Compound; Symmetry; Case; Theory; Remark; Result
Ir(cyclo[CCHCHCHCH]) adsorbed on Ir(111); -; -; RPBE//rev-vdW-DF2; the same calculation in rev-vdW-DF2 missed its lab check; formation energy (against Ir(s), CH4(g) and H2(g)) 7.84 eV
amorphous gallium-zinc oxide (2:1 Ga:Zn); -; Ga atom (bonded to 5 O at 1.85 to 2.08 Å), defect-free, quenched sample 1; r²SCAN with semicore states; "such values missed their lab check; a learned potential made the glass"; quadrupole coupling C_Q of ⁷¹Ga 16.7 MHz
monoclinic (P21/c) HfO2 with Zr on 25% of cation sites, the dopants filling adjacent cation planes in turn, normal to the polar phase's b axis; -; stress-free, Hf24Zr8O64 cell; DFT (LDA); -; "shortest edge of the pseudocubic cell 5.057 Å; middle edge of the pseudocubic cell 5.152 Å; longest edge of the pseudocubic cell 5.220 Å"
otherwise H-covered Si(001) with a (2×1) reconstruction; -; "reaction SiHCl3(g) → SiHCl2* + Cl* (dissociative adsorption; SiHCl2 goes to the As atom and Cl to the Si atom) at the two atoms of one dimer (bare Si and bare As), 2.36 nm² cell"; r²SCAN+rVV10; -; "Si-As distance at the transition state (a bond that the reaction forms) 2.40 Å; Cl-Si distance at the transition state (a bond that the reaction forms) 2.89 Å; Si-Cl distance at the transition state (a bond that the reaction breaks) 2.48 Å; lower bound on the transition state's imaginary frequency 85 cm-1"
free-standing brookite TiO2(100) slab with 6 cation layers; -; indexed on a 9.2 × 5.4 × 5.1 Å cell, at -2% biaxial strain, bare; r²SCAN+rVV10; "not checked against measurements; the k-mesh can miss a band edge"; "ionisation energy (mean of both faces) 8.03 eV; electron affinity (mean of both faces) 5.27 eV; calculated band gap (counting any surface states) 2.76 eV"
gaseous AsO2Br; -; name: bromodioxoarsenic; ωB97X-D3(BJ); -; zero-point energy 0.196 eV
Mo; Im-3m; solute Al on the (110) surface, unreconstructed, with the step along [1-11], on the vicinal (5 4 -1) surface with terraces 11.5 Å wide, one Al per 8.1 Å of step, with Al attached to the step as an adatom; DFT (PBEsol); converged only to about 0.04 eV; change in the work function from the clean surface's 0.03 eV
diniobium nitride (Nb2N); P-31m, no. 162; Mo_i migration; DFT (r2SCAN); -; "Bader charge of Mo (at the transition state) -0.34 e; magnetic moment of Mo (at the transition state) 0.0 μB; relaxation volume (at the transition state) 21.7 Å³; shortest Mo-N distance (at the transition state) 2.10 Å; shortest Mo-Nb distance (at the transition state) 2.21 Å"
GdScO3 perovskite; -; (001) film at -3% biaxial strain, space group P21/m, pseudocubic axes a ≤ b, single domain at 0 K and fixed strain; r²SCAN+rVV10 with PBEsol's Born charges and ε∞; not checked against measurements; "permittivity between fields of ±1 MV/cm (normal to the film) 29.2; polarization induced by 1 MV/cm (normal to the film) 2.50 μC/cm²; energy density stored at 1 MV/cm (normal to the film) 1.24 J/cm³"
NH3* → NH2* + H* on Ru(0001) precovered with 2.0 CH2CHCHCH2/nm²; -; 1.02 nm² cell; rev-vdW-DF2; not checked against measurements; reaction energy (each species adsorbed separately) -0.38 eV
interstitial O in amorphous In-Ga-Zn oxide (In:Ga:Zn = 2:1:3); -; at a site where it rests at charge 0 as a peroxide ion, with O bonded to Zn at 1.99 Å, Zn at 2.01 Å, Zn at 2.41 Å, and O bonded to Zn at 2.05 Å, Zn at 2.18 Å, In at 2.27 Å; hybrid DFT (HSE06); "a learned potential made the glass; not checked against measurements, and a related check on crystals missed; one site in one model; includes a lasting rearrangement of the glass"; transition level above valence band (0/-2) 1.58 eV
hydrolysis of the Si-H bond of Si(GeH3)2(SiH3)-H (SiGe cluster model) in water; -; 3 further explicit waters, in pure water, associative path; ωB97M-V/C-PCM//B3LYP-D4; "this method missed its lab check; the change with temperature is unreliable"; "log10 of the Eyring rate per bond in s⁻¹ (80 °C, in pure water) -10.9; log10 of the Eyring rate per bond in s⁻¹ (160 °C, in pure water) -8.1"
Si(nPr)Cl3 adsorbed on Si(100)-(2×1), with one OH and one H on each dimer, and every OH on the same side of the row; -; coverage 0.85 per nm², intact; r²SCAN+rVV10; -; "shortest hydrogen bond (O-H···Cl, from the surface's H to the acceptor) 2.57 Å; largest change in Si-Cl bond length on adsorption 0.011 Å"
bare TiN(100); -; Br atom (bonded to Ti of the surface) of reacted HBr (split into Br (on Ti) and H (on Ti)), coverage 0.86 per nm²; PBEsol ΔSCF on r²SCAN+rVV10 geometries; "not checked against measurements; other products may be lower"; core-level Br 3d5/2 binding-energy shift (relative to Br bonded to H in gaseous HBr, after adding the adsorbate-free surface's work function) -6.07 eV
perovskite SrTiO3 with 1 Hf for Ti in 4 formula units; -; (001) film at +2% biaxial strain, space group P1; HSE06 on r²SCAN+rVV10 geometries; "not checked against measurements; for one orientation of the dopants"; calculated band gap 4.17 eV
the first transition state in the aqueous cleavage of the Ga-O bond of GaF2(H2O)-OGa(OH)2(H2O) (a cluster model of Ga2O3) by HF; -; "3 further explicit waters, etchant at 1 mol/L, a path on which the metal first binds the new group; at this point: Ga-F forms and H transfer"; B3LYP-D4/C-PCM; -; "Ga-O distance (bond to the leaving group) 1.936 Å; magnitude of the imaginary frequency 81 cm-1; Ga-F distance (forming bond) 2.913 Å; angle between the forming bond and the bond to the leaving group 78 degrees"